Simulation summary

PBEsol run on orthorhombic hafnium cobalt nickel silicide (Hf2CoNi3Si4) in C222, orthorhombic finished: magnetic moment = 0.1 μB per atom
HSE06 run on MnFeTi2O6 in R3 finished: largest spin moment on one atom = 3.961 μB